DFT results

SiH4 adsorbed on Si(111), with one CH3 on each top Si atom, coverage 0.87 per nm², intact / r²SCAN+rVV10 / minimum nonbonded Si(ads)···H(surf) distance: 3.06 angstrom / largest Si-H bond length change upon adsorption: 0.002 angstrom